intermetallic MgTi5Ni6 [C2/m], Ag-on-Ti substitution (Ag_Ti) (site 2 of 3), substitution level 1/10
functional: mBEEF
density of states within about 0.4 eV of the Fermi level: 0.811 states/eV per atom

lutetium bismuth oxide Lu3BiO3 [C2/m], Sb-on-Bi substitution (Sb_Bi), substitution level 1/4
functional: DFT-PBEsol
density of states within about 0.4 eV of the Fermi level: 0.111 states/eV per atom

Al3TeSe3 [Pm]
functional: SG4
density of states within about 0.4 eV of the Fermi level: 0.195 states/eV per atom

PtTe2 [P-3m1]
functional: r2SCAN+rVV10
density of states within about 0.4 eV of the Fermi level: 0.367 states/eV per atom

ruthenium nickel aluminum germanide Ru4NiAl4Ge [Cm]
functional: DFT-HSE06
density of states within about 0.4 eV of the Fermi level: 0.190 states/eV per atom
energy of mixing from Ru4NiGe5 and Ru4NiAl5 in the C2/m structure: -76.35 meV/atom

Ti2AlC MAX phase [P63/mmc], Pt substituting for Ti, 6.25% Pt
functional: DFT-r2SCAN
density of states within about 0.4 eV of the Fermi level: 0.439 states/eV per atom

HfZrMoRh [F-43m]
functional: DFT (LDA)
density of states within about 0.4 eV of the Fermi level: 0.848 states/eV per atom

Zr3S2Te4 [P3m1]
functional: HSE06+D3(BJ)
density of states within about 0.4 eV of the Fermi level: 0.170 states/eV per atom
shear modulus (Hill average): 29.24 GPa
Young's modulus (Hill average): 70.35 GPa
elastic constant C11: 101.6 GPa
elastic constant C12: 20.27 GPa
elastic constant C13: 14.85 GPa

scandium iridium oxide Sc2IrO6 [P4_2/mnm], neutral Sc antisite on the Ir site (Sc_Ir), calculated in a cell of 36 atoms
functional: r2SCAN+rVV10
remark: doubtful: the average over energy may be far from the value at the Fermi level itself, and can even change the other way
density of states within about 0.4 eV of the Fermi level: 0.489 states/eV per atom

Ca3LaY3Te8 [R-3m]
functional: optB88-vdW
density of states within about 0.4 eV of the Fermi level: 0.331 states/eV per atom

Zr2TaSiC4 [P3m1], Ga-on-Si substitution (Ga_Si), substitution level 1/4
functional: DFT-HSE06
density of states within about 0.4 eV of the Fermi level: 0.267 states/eV per atom

intermetallic Mg12FePd11In4 [C2/m]
functional: r2SCAN+rVV10
density of states within about 0.4 eV of the Fermi level: 0.362 states/eV per atom
spin polarisation near the Fermi level: -4.48 %
largest spin moment on one atom: 2.842 μB